Computed values

Rb2GaTiCl6 (space group C2/m)
functional: r²SCAN+U+rVV10 shifted to the HSE06 gap
refractive index at 589 nm for light polarized at 3° to b: 1.92
principal refractive index at 589 nm (axis nearly normal to the ab plane): 1.93
refractive index n at 4° from [100] (λ = 589 nm): 1.98

CsLuCr2O8 (space group P-3m1)
functional: r²SCAN shifted to the HSE06 gap
real part of the refractive index at 589 nm with the electric field perpendicular to c: 1.96
refractive index n_c at 589 nm: 1.97

TlBeScS3 (space group Cmcm)
functional: r²SCAN shifted to the HSE06 gap
n_a(589 nm): 2.71
n_b(589 nm): 2.64
refractive index n_c at 589 nm: 2.63

PbGa2Cl2F6 (space group P-3m1)
functional: r²SCAN+rVV10 shifted to the HSE06 gap
real part of the refractive index at 589 nm with the electric field perpendicular to c: 1.56
refractive index n_c at 589 nm: 1.62

BaSr2In2O6 (space group I4mm)
functional: r²SCAN shifted to the HSE06 gap
real part of the refractive index at 589 nm with the electric field perpendicular to c: 2.02
refractive index n_c at 589 nm: 1.98

NaSnF5 (space group C2/c)
functional: r²SCAN shifted to the HSE06 gap
refractive index n_c at 589 nm: 1.37
refractive index along a* (λ = 589 nm): 1.39
n_b(589 nm): 1.39

PdN2O2 (space group R-3m)
functional: r²SCAN+rVV10 shifted to the HSE06 gap
real part of the refractive index at 589 nm with the electric field perpendicular to c: 2.61
refractive index n_c at 589 nm: 2.09

Ca2SeF2 (space group I4/mmm)
functional: r²SCAN shifted to the HSE06 gap
real part of the refractive index at 589 nm with the electric field perpendicular to c: 2.12
refractive index n_c at 589 nm: 1.95

Rb2CaEuSb2 (space group P-4m2)
functional: r²SCAN+rVV10 shifted to the HSE06 gap
real part of the refractive index at 589 nm with the electric field perpendicular to c: 2.65
refractive index n_c at 589 nm: 2.54

RbPbClF2 (space group Cmcm)
functional: r²SCAN shifted to the HSE06 gap
n_a(589 nm): 1.75
n_b(589 nm): 1.75
refractive index n_c at 589 nm: 1.77

C18H14BrN (space group P1)
functional: r²SCAN+rVV10 shifted to the HSE06 gap
n_b(589 nm): 1.78
n (λ = 589 nm, E at 39° to c): 1.89
refractive index n at 22° from [100] (λ = 589 nm): 2.01

SrHfGeO5 (space group C2/c)
functional: r²SCAN shifted to the HSE06 gap
principal refractive index at 589 nm (axis close to the bc-plane normal): 1.81
n_b(589 nm): 1.85
n (λ = 589 nm, E at 6° to c): 1.88